{"compound": "BiAsSe₃", "space_group": "P2₁/c", "method": "r²SCAN+D4", "density [g/cm³]": 6.27, "energy above competing phases [meV/atom]": 42}
{"compound": "MoSiO₅", "space_group": "P4/n", "method": "r²SCAN+U", "density [g/cm³]": 3.96, "energy above competing phases [meV/atom]": 35}
{"compound": "CrVO4-type TlPO₄", "method": "r²SCAN+rVV10", "density [g/cm³]": 6.44, "energy above competing phases [meV/atom]": -32, "cohesive energy [eV/atom]": 4.67}
{"compound": "BaRh₂Sb₂", "space_group": "C2/c", "method": "r²SCAN+rVV10", "density [g/cm³]": 7.92, "energy above competing phases [meV/atom]": -45, "cohesive energy [eV/atom]": 4.70, "states at Fermi level [per eV per atom]": 0.35}
{"compound": "AlCr₂VO₆", "space_group": "R3", "method": "r2SCAN meta-GGA", "density [g/cm³]": 4.88}
{"compound": "SrSiO3", "space_group": "Pm-3m", "method": "r2SCAN meta-GGA", "density [g/cm³]": 5.55, "energy above competing phases [meV/atom]": 278, "cohesive energy [eV/atom]": 5.99, "lab value": "SrSiO3 (monoclinic, C2/c): density 3.65 g/cm³"}
{"compound": "Li₂Pt₂In", "space_group": "R3̄m", "method": "r²SCAN+rVV10", "density [g/cm³]": 11.24, "energy above competing phases [meV/atom]": 73, "cohesive energy [eV/atom]": 4.18, "states at Fermi level [per eV per atom]": 0.34}
{"compound": "Ag₃InF₆", "space_group": "R3̄", "method": "r²SCAN+rVV10", "density [g/cm³]": 6.31, "energy above competing phases [meV/atom]": 37, "cohesive energy [eV/atom]": 3.57}
{"compound": "Ca₁₁CuCo₈Ge₁₂O₄₈", "space_group": "C2", "method": "r²SCAN+U", "density [g/cm³]": 4.86, "energy above competing phases [meV/atom]": 22}
{"compound": "RbNaSi₄O₉", "space_group": "R3", "method": "r2SCAN meta-GGA", "density [g/cm³]": 2.57, "energy above competing phases [meV/atom]": 38, "cohesive energy [eV/atom]": 5.87}
{"compound": "Rb₂Ba₆CuTa₃Nb₆O₃₀", "space_group": "P2/m", "method": "r2SCAN meta-GGA", "density [g/cm³]": 5.92, "energy above competing phases [meV/atom]": 22, "cohesive energy [eV/atom]": 6.46}
{"compound": "Li₃ScHfO₅", "space_group": "Cm", "method": "r2SCAN meta-GGA", "density [g/cm³]": 5.27, "energy above competing phases [meV/atom]": 6, "cohesive energy [eV/atom]": 6.03}
{"compound": "Bi4ZnO9", "space_group": "P2/c", "method": "r2SCAN meta-GGA", "density [g/cm³]": 8.60, "energy above competing phases [meV/atom]": 64, "cohesive energy [eV/atom]": 3.67}
{"compound": "Mo₂₀FeSi₄₂", "space_group": "P2", "method": "r2SCAN meta-GGA", "density [g/cm³]": 6.28}
{"compound": "Ta₄FeSi₃", "space_group": "I4/mcm", "method": "r2SCAN meta-GGA", "density [g/cm³]": 11.97, "cohesive energy [eV/atom]": 6.85, "states at Fermi level [per eV per atom]": 0.464}
{"compound": "Sc₃V₆C₈", "space_group": "R3̄c", "method": "r2SCAN meta-GGA", "density [g/cm³]": 4.80, "energy above competing phases [meV/atom]": 97, "cohesive energy [eV/atom]": 6.53, "states at Fermi level [per eV per atom]": 0.28}
{"compound": "SnIr3Te5", "space_group": "P2/m", "method": "r2SCAN meta-GGA", "density [g/cm³]": 10.36, "energy above competing phases [meV/atom]": 12, "cohesive energy [eV/atom]": 4.35, "states at Fermi level [per eV per atom]": 0.40}
{"compound": "Hf₃O₅(TeO₃)", "space_group": "P3̄", "method": "r2SCAN meta-GGA", "density [g/cm³]": 8.09, "energy above competing phases [meV/atom]": 36, "cohesive energy [eV/atom]": 6.76}
{"compound": "ZrGe₂Si", "space_group": "Cmcm", "method": "r2SCAN meta-GGA", "density [g/cm³]": 6.19, "energy above competing phases [meV/atom]": 120, "cohesive energy [eV/atom]": 4.90, "states at Fermi level [per eV per atom]": 0.25}
{"compound": "Ti₂₉TaN₃₁", "space_group": "P3m1", "method": "r2SCAN meta-GGA", "density [g/cm³]": 5.73, "energy above competing phases [meV/atom]": 38, "cohesive energy [eV/atom]": 6.66, "states at Fermi level [per eV per atom]": 0.40}
{"compound": "CsSc8Al2N3Te2", "space_group": "P4/mmm", "method": "r2SCAN meta-GGA", "density [g/cm³]": 4.09, "energy above competing phases [meV/atom]": 35, "cohesive energy [eV/atom]": 5.04, "states at Fermi level [per eV per atom]": 0.33}
{"compound": "BaBiSe2F", "space_group": "P4/nmm", "method": "optB86b-vdW", "density [g/cm³]": 6.43, "energy above competing phases [meV/atom]": 31}
{"compound": "ZnIn₂SiAs₄", "space_group": "I4̄", "method": "r2SCAN meta-GGA", "density [g/cm³]": 5.23, "cohesive energy [eV/atom]": 3.12}
{"compound": "PrYSiO₄Te", "space_group": "Pbcm", "method": "r2SCAN meta-GGA", "density [g/cm³]": 5.94, "energy above competing phases [meV/atom]": 32}